Calculated properties

formula & case & method & remark & energy relative to the polar Pca21 film [meV per formula unit] \\
\hline
tetragonal (P42/nmc) ZrO2 with Y on 6.25% of the cation sites and compensating vacancies on 1.56% of the O sites & clamped to the polar phase's (111) plane at +1% biaxial strain, in its own lowest orientation, one quasi-random Zr30Y2O63 cell & r2SCAN & the same calculation in r2SCAN+rVV10 missed its lab check; the tetragonal cell has distorted in this method & 2.9 \\
m-HfO2 (P21/c) & εxx = εyy = +2% referred to the polar phase's (001) plane, this phase's own lowest-energy orientation & r2SCAN+rVV10 & not checked against measurements & -77.5 \\